Calculated properties

According to HSE06, vacancy-mediated Zn diffusion on the In sublattice in bixbyite In2O3 (path: the lowest for long-range travel, charge -4) (remark: the pair may not be bound; not checked against measurements) has a migration barrier E_m of 1.98 eV.

At the RPBE level, an isolated surface vacancy on fcc-Al(111) (bigger slab supercell, 150 atomic sites, without reconstruction) (remark: the same calculation in r2SCAN missed its lab check on pure metals' adatoms) shows a diffusion barrier E_m of 0.48 eV.

At the PBEsol on r2SCAN geometries level, diffusion of interstitial Al in NiSi (Pnma) (short axis b, intermediate axis a, long axis c) (remark: not checked against measurements) shows a migration barrier E_m (∥ [010]) of 1.57 eV, an activation energy for migration within the (100) plane of 1.91 eV, a migration barrier in all three dimensions of 1.91 eV, a solution energy at the highest saddle point, relative to bulk Al of 3.78 eV, an E_int − E_min, with E_int for the true interstitial and E_min for the lowest-energy form, on a host site of 0.75 eV and a direct interstitial hopping barrier (no intermediate substitutional configuration) of 1.16 eV.

According to PBEsol, diffusion of the interstitial C along the Σ3 (112)[1-10] symmetric tilt grain boundary in CsCl-type NiAl (remark: not checked against measurements) has a [1-10] migration barrier of 1.27 eV, a [11-1] migration barrier of 1.43 eV, a lowest-direction migration energy relative to bulk of 0.85 eV and a migration barrier in the easiest direction minus the bulk's, plus the segregation energy of -0.31 eV.

According to PBEsol, diffusion of the Co self-interstitial along the Σ11 (113)[1-10] symmetric tilt grain boundary in fluorite CoSi2 (remark: not checked against measurements; a path might leave an antisite behind; may depend on the cell's width) has a [33-2] migration barrier of 2.82 eV, a lowest-direction migration energy relative to bulk of -0.40 eV and a migration barrier in the easiest direction minus the bulk's, plus the segregation energy of -0.27 eV.

At the optB86b-vdW on r2SCAN geometries level, Ti migration by the interstitial mechanism in Mo2N (I41/amd) (remark: not checked against measurements; the host's order may not be its lowest; the perfect host can distort, which makes this less sure; a lower, rearranged form of the interstitial may be missing; a lower path may be missing) shows a migration barrier E_m (∥ [100]) of 0.32 eV, a migration barrier in all three dimensions of 0.53 eV and a solution energy at the highest saddle point, relative to bulk Ti of 4.71 eV.

At the RPBE level, diffusion of the Co self-interstitial along the coincidence interface of Si-terminated CoSi2(111) with Ta-terminated WC-type TaN(0001) (surface cell ratio 7:12, misorientation 10.9°, ε1 = -2.2% and ε2 = -2.2% in TaN) (remark: the same calculation in r2SCAN missed its lab check; an idealized interface; may depend on the cell's width) shows a [-101] migration barrier of 1.93 eV, a [1-21] migration barrier of 1.93 eV, a lowest-direction migration energy relative to bulk of -0.39 eV and a migration barrier in the easiest direction minus the bulk's, plus the segregation energy of -0.46 eV.

According to r2SCAN, diffusion of the Al vacancy along the (112)[1-10] symmetric tilt grain boundary in θ-CuAl2 (remark: not checked against measurements) has a [1-10] migration barrier of 1.12 eV, a [11-1] migration barrier of 1.12 eV, a lowest-direction migration energy relative to bulk of 0.56 eV and a migration barrier in the easiest direction minus the bulk's, plus the segregation energy of -0.68 eV.

According to HSE06 on r2SCAN geometries, Al diffusion via vacancies in V2AlC (P63/mmc) (self-diffusion) (remark: not checked against measurements; a hybrid on so coarse a k-mesh is unreliable in a metal; activation energies built on it missed their lab check) has an activation energy for migration within the (001) plane of 0.75 eV.

At the PBEsol on r2SCAN geometries level, diffusion of interstitial Ru in Ta2C (P-3m1) (remark: not checked against measurements; a lower, disordered structure isn't counted) shows an activation energy for migration within the (001) plane of 2.47 eV, a migration barrier in all three dimensions of 3.05 eV and a solution energy at the highest saddle point, relative to bulk Ru of 8.78 eV.

According to RPBE, a lone copper atom adsorbed on the (110) plane of its own fcc crystal (Cu) (bigger slab supercell, 160 atomic sites, without reconstruction) (remark: the same calculation in r2SCAN missed its lab check) has an energy barrier to migration parallel to [-110] of 0.26 eV and an E_m⊥, migration barrier perpendicular to the [-110] direction of 0.31 eV.

According to optB86b-vdW on r2SCAN geometries, vacancy-mediated migration of Si in TiC (Fm-3m) (replacing titanium, with a titanium-site vacancy as its partner) (remark: not checked against measurements; an upper bound; a lower path may be missing; activation energies built on it missed their lab check) has a migration barrier in all three dimensions of 4.69 eV and a highest transition-state energy among the impurity hops, referenced to the ground-state impurity–vacancy complex of 3.50 eV.

According to RPBE, the Ni vacancy on Al/Ni-terminated D513 Ni2Al3(01-11) (lowest-energy termination, no surface reconstruction) (remark: the same calculation in r2SCAN missed its lab check on pure metals' adatoms; a lower path may exist; this ideal face wouldn't be stable in equilibrium) has an E_m⊥, migration barrier perpendicular to the [100] direction of 2.29 eV and a sum of formation and migration energies for diffusion across [100], stoichiometric composition at 300 °C of 2.46 eV.

At the RPBE level, the Si adatom on Ni/Si-terminated fluorite NiSi2(331) (ideal cut, lowest-energy termination) (remark: the same calculation in r2SCAN missed its lab check on pure metals' adatoms; this ideal face wouldn't be stable in equilibrium) shows an energy barrier to migration parallel to [-110] of 0.67 eV and an E_m⊥, migration barrier perpendicular to the [-110] direction of 0.76 eV.

At the r2SCAN level, diffusion of the pair of substitutional Fe and a vacancy on Ti sites along the Σ5 (310)[001] symmetric tilt grain boundary in rock-salt TiN (remark: not checked against measurements) shows a [001] migration barrier of 3.07 eV, a [1-30] migration barrier of 2.93 eV, a lowest-direction migration energy relative to bulk of -0.30 eV and a migration barrier in the easiest direction minus the bulk's, plus the segregation energy of -1.35 eV.

At the RPBE on r2SCAN geometries level, vacancy-mediated migration of Cu in Ta4N3 (I4/mmm) (alloy with ordered site occupancy, diffusing atom at a Ta lattice site, forming a pair with a missing Ta atom) (remark: not checked against measurements; activation energies built on it missed their lab check) shows an activation energy for migration within the (001) plane of 4.09 eV, an upper-bound activation energy for migration in three dimensions of 4.54 eV and a highest transition-state energy among the impurity hops, referenced to the ground-state impurity–vacancy complex of 1.11 eV.